Simulation summary

DFT (r2SCAN) gives K4Nb3O12Sb (Cm, monoclinic) an E_f of -2.52 eV per atom.

DFT (r2SCAN) predicts that Al2Zn (Pnma, orthorhombic) has an E_f of 0.04 eV per atom.

DFT (r2SCAN) predicts that AcSScSe2 (Cmcm, orthorhombic) has an E_f of -2.28 eV per atom.

DFT-PBE gives AlNaTe2 (I4/mcm, tetragonal) an E_f of -0.68 eV per atom.

r2SCAN+rVV10 gives As2PdSr (Pmmm, orthorhombic) an E_f of -0.79 eV per atom.

r2SCAN+rVV10 gives Al3BC (P63/mmc, hexagonal) an E_f of -0.19 eV per atom.

DFT (r2SCAN) gives Cr2SSe2 (C2/m, monoclinic) an E_f of -0.86 eV per atom.

DFT (r2SCAN) gives Hf3F11 (C2) an E_f of -3.90 eV per atom.